{"compound": "Zr4Al7B", "space_group": "P-6m2", "method": "r2SCAN+D3(BJ)-ATM", "remark": "doubtful: the cell and its end members may not have kept one structure", "energy of mixing from ZrB2 and ZrAl2 in the P6/mmm structure [meV/atom]": 158.1}